Calculated properties

With DFT (LDA), we obtain for defect chalcopyrite ZnAl2Te4 a theoretical lowest direct bandgap of 1.645 eV.